First-principles data

At the MACE-MPA-0 (machine-learned potential) level, Sr4SnGeO8 (Cmmm) shows a volume of 14.3 Å³ per atom.